Al2O3 (space group R-3), -0.8% biaxial strain in the (0001) plane
functional: PBEsol
unit-cell edge length a: 4.794 angstrom
c lattice constant: 13.54 angstrom
density: 3.770 g/cc
avg. NN distance rNN: 1.852 angstrom
shortest O–neighbor distance in the first coordination shell: 1.836 angstrom
maximum distance from O to its first-shell neighbors: 2.010 angstrom
expt.: unstrained Al2O3 (phase not stated): density = 4 g/cm³ (300 K)

AgBSi (space group P63/mmc)
functional: PBEsol
unit-cell edge length a: 3.426 angstrom
c lattice constant: 8.079 angstrom
density: 5.935 g/cc
avg. NN distance rNN: 2.261 angstrom

ordered Hf0.5Ti0.5O2 (space group I-4m2, No. 119), +1% uniaxial strain along [001]
functional: PBEsol
unit-cell edge length a: 3.866 angstrom
c lattice constant: 10.13 angstrom
density: 6.371 g/cc
avg. NN distance rNN: 1.980 angstrom
shortest Hf–neighbor distance in the first coordination shell: 2.011 angstrom
maximum distance from Hf to its first-shell neighbors: 2.142 angstrom
expt.: unstrained Hf0.5Ti0.5O2 (Pbcn): density = 7.21 g/cm³

Cr2OSe (space group P-4m2, No. 115), spins ferromagnetic
functional: LDA
unit-cell edge length a: 3.206 angstrom
c lattice constant: 5.720 angstrom
density: 5.619 g/cc
avg. NN distance rNN: 2.039 angstrom

CaSnO3 (space group R3m, No. 160), at 4 GPa
functional: LDA
unit-cell edge length a: 5.580 angstrom
c lattice constant: 6.990 angstrom
density: 5.466 g/cc
avg. NN distance rNN: 2.054 angstrom
shortest O–neighbor distance in the first coordination shell: 1.970 angstrom
maximum distance from O to its first-shell neighbors: 2.021 angstrom
expt.: CaSnO3 (perovskite type, Pnma) at ambient pressure: density = 5.572 g/cm³ (X-ray cell volume)

Ga3AsSb2 (space group I-4m2, No. 119)
functional: LDA
unit-cell edge length a: 4.188 angstrom
c lattice constant: 17.66 angstrom
density: 5.657 g/cc
avg. NN distance rNN: 2.543 angstrom
shortest As–neighbor distance in the first coordination shell: 2.489 angstrom
maximum distance from As to its first-shell neighbors: 2.489 angstrom

LaThW2B8 (space group Amm2, No. 38), -0.75% biaxial strain in the (001) plane
functional: r²SCAN
unit-cell edge length a: 3.719 angstrom
b: 7.501 angstrom
c lattice constant: 9.755 angstrom
density: 10.07 g/cc
avg. NN distance rNN: 2.055 angstrom
shortest B–neighbor distance in the first coordination shell: 1.743 angstrom

Ge2CO2 (space group I-4m2)
functional: PBE+D3(BJ)
unit-cell edge length a: 3.131 angstrom
c lattice constant: 12.40 angstrom
density: 5.169 g/cc
avg. NN distance rNN: 1.846 angstrom
shortest O–neighbor distance in the first coordination shell: 1.823 angstrom
maximum distance from O to its first-shell neighbors: 1.823 angstrom

tetragonal WSi2
functional: PBE
unit-cell edge length a: 3.231 angstrom
c lattice constant: 7.878 angstrom
density: 9.691 g/cc
avg. NN distance rNN: 2.616 angstrom
shortest W–neighbor distance in the first coordination shell: 2.631 angstrom
maximum distance from W to its first-shell neighbors: 2.634 angstrom
expt.: a = 3.21 Å (MoSi2 type), density = 9.87 g/cm³ (tetragonal, theoretical density)

Gd3Pd2SiAs2 (space group Cmcm, No. 63)
functional: PBE+U
unit-cell edge length a: 4.265 angstrom
b: 10.92 angstrom
c lattice constant: 14.49 angstrom

RbBi2 (space group Fd-3m, No. 227)
functional: r²SCAN
unit-cell edge length a: 9.643 angstrom
density: 7.459 g/cc
avg. NN distance rNN: 3.605 angstrom
expt.: a = 9.609 Å (C15)

TaVO5 (space group P2/m)
functional: PBEsol
unit-cell edge length a: 3.821 angstrom
b: 3.676 angstrom
c lattice constant: 12.56 angstrom
density: 5.905 g/cc
avg. NN distance rNN: 1.832 angstrom
interaxial angle β in the conventional cell: 96.04 degrees